Calculated properties

Li2CdCl4 (Imma) / r2SCAN / ρ_calc: 2.95 g/cm³ / E_compound − E_competing phases: -1 meV atom⁻¹ / crystal binding energy relative to isolated atoms: 3.12 eV atom⁻¹
Tl2Cd2O3 (P2_1/c) / r²SCAN+rVV10 / ρ_calc: 9.26 g/cm³ / crystal binding energy relative to isolated atoms: 3.17 eV atom⁻¹
β-Li3N (P63/mmc) / r2SCAN / ρ_calc: 1.72 g/cm³ / E_compound − E_competing phases: 8 meV atom⁻¹ / crystal binding energy relative to isolated atoms: 2.82 eV atom⁻¹ [measured: Li3N (P6/mmm): density = 1.27 g/cm³]
MgGa2O4 (R3m) / r2SCAN / ρ_calc: 5.24 g/cm³ / crystal binding energy relative to isolated atoms: 5.05 eV atom⁻¹ [measured: MgGa2O4 (inverse spinel, Fd-3m): density = 5.33 g/cm³]